Crystal	Space group	System	Theory	Remark	Result
quartz (O2Si)	#154	As at the O position (AsO), net spin 0 μB at charge +3 and 1 μB at charge +2	r2SCAN meta-GGA	it has rearranged away from the named sites; an unsure charge correction; a lower state was found; such values missed their lab check	relaxation energy (charge +3, from the geometry of charge +2) 1.47 eV; Huang Rhys factor (charge +3, from the geometry of charge +2) 45; effective phonon energy (charge +3, along the +3/+2 configuration coordinate) 27 meV; relaxation energy (charge +2, from the geometry of charge +3) 2.01 eV; Huang Rhys factor (charge +2, from the geometry of charge +3) 92; effective phonon energy (charge +2, along the +3/+2 configuration coordinate) 19 meV
Si	-	Ir interstitial (Ir_{i}), net spin 1 μB at charge 0 and 0 μB at charge -1	DD-r²SCAN	such values missed their lab check	relaxation energy (charge 0, from the geometry of charge -1) 0.18 eV; Huang Rhys factor (charge 0, from the geometry of charge -1) 17; effective phonon energy (charge 0, along the 0/-1 configuration coordinate) 11 meV; relaxation energy (charge -1, from the geometry of charge 0) 0.19 eV; Huang Rhys factor (charge -1, from the geometry of charge 0) 18; effective phonon energy (charge -1, along the 0/-1 configuration coordinate) 10 meV
monoclinic HfO2	P21/c	Sn on Hf's site next to a vacancy of O, on the O site with 3 Hf neighbours at a mean 2.08 Å, net spin 0 μB at charge 0 and 1 μB at charge -1	DD-r²SCAN	such values missed their lab check	relaxation energy (charge 0, from the geometry of charge -1) 1.03 eV; Huang Rhys factor (charge 0, from the geometry of charge -1) 31; effective phonon energy (charge 0, along the 0/-1 configuration coordinate) 27 meV; relaxation energy (charge -1, from the geometry of charge 0) 1.11 eV; Huang Rhys factor (charge -1, from the geometry of charge 0) 38; effective phonon energy (charge -1, along the 0/-1 configuration coordinate) 24 meV
4H-SiC	P63mc	interstitial Au, net spin 1 μB at charge 0 and 0 μB at charge -1, in a metastable form at charge 0	HSE06 hybrid DFT	one charge is never the lowest (negative U); such values missed their lab check	relaxation energy (charge 0, from the geometry of charge -1) 0.45 eV; Huang Rhys factor (charge 0, from the geometry of charge -1) 11; effective phonon energy (charge 0, along the 0/-1 configuration coordinate) 35 meV; relaxation energy (charge -1, from the geometry of charge 0) 0.43 eV; Huang Rhys factor (charge -1, from the geometry of charge 0) 9.9; effective phonon energy (charge -1, along the 0/-1 configuration coordinate) 38 meV
α-Al2O3	R-3c	vacancy of Al, net spin 1 μB at charge -2 and 0 μB at charge -3	HISS	such values missed their lab check	relaxation energy (charge -2, from the geometry of charge -3) 1.56 eV; Huang Rhys factor (charge -2, from the geometry of charge -3) 22; effective phonon energy (charge -2, along the -2/-3 configuration coordinate) 62 meV; relaxation energy (charge -3, from the geometry of charge -2) 1.71 eV; Huang Rhys factor (charge -3, from the geometry of charge -2) 23; effective phonon energy (charge -3, along the -2/-3 configuration coordinate) 68 meV
GaInO4Zn	#10	Hf–vacancy defect pair (HfIn–VO), with its cations ordered, on the In site with 6 O neighbours at a mean 2.19 Å and the O site with 3 In + 1 Zn neighbours at a mean 2.12 Å, net spin 1 μB at charge +2 and 0 μB at charge +1, in a metastable form at charge +2	DD-r²SCAN	one charge is never the lowest (negative U); the pair isn't bound at some charges; such values missed their lab check	relaxation energy (charge +2, from the geometry of charge +1) 1.35 eV; relaxation energy (charge +1, from the geometry of charge +2) 1.04 eV
beta-N4Si3	#176	Ir at the Si position (IrSi), net spin 1 μB at charge -4 and 0 μB at charge -5	HSE06 hybrid DFT	an unsure charge correction; such values missed their lab check	relaxation energy (charge -4, from the geometry of charge -5) 0.76 eV; Huang Rhys factor (charge -4, from the geometry of charge -5) 17; effective phonon energy (charge -4, along the -4/-5 configuration coordinate) 37 meV; relaxation energy (charge -5, from the geometry of charge -4) 0.79 eV; Huang Rhys factor (charge -5, from the geometry of charge -4) 17; effective phonon energy (charge -5, along the -4/-5 configuration coordinate) 38 meV
GaN	-	Re at the Ga position (ReGa), net spin 2 μB at charge +2 and 1 μB at charge +1	r2SCAN meta-GGA	such values missed their lab check	relaxation energy (charge +2, from the geometry of charge +1) 0.54 eV; Huang Rhys factor (charge +2, from the geometry of charge +1) 16; effective phonon energy (charge +2, along the +2/+1 configuration coordinate) 28 meV; relaxation energy (charge +1, from the geometry of charge +2) 0.49 eV; Huang Rhys factor (charge +1, from the geometry of charge +2) 14; effective phonon energy (charge +1, along the +2/+1 configuration coordinate) 27 meV
monoclinic Ga2O3	-	oxygen divacancy (VO–VO), on the O site with 3 Ga neighbours at a mean 1.91 Å and the O site with 3 Ga neighbours at a mean 1.87 Å, net spin 1 μB at charge +1 and 0 μB at charge 0, in a metastable form at charge 0	HISS	one charge is never the lowest (negative U); such values missed their lab check	relaxation energy (charge +1, from the geometry of charge 0) 1.72 eV; relaxation energy (charge 0, from the geometry of charge +1) 1.32 eV
monoclinic ZrO2	P21/c	Co on Zr's site, net spin 4 μB at charge -1 and 3 μB at charge -2	HISS	such values missed their lab check	relaxation energy (charge -1, from the geometry of charge -2) 1.08 eV; Huang Rhys factor (charge -1, from the geometry of charge -2) 22; effective phonon energy (charge -1, along the -1/-2 configuration coordinate) 44 meV; relaxation energy (charge -2, from the geometry of charge -1) 1.13 eV; Huang Rhys factor (charge -2, from the geometry of charge -1) 24; effective phonon energy (charge -2, along the -1/-2 configuration coordinate) 40 meV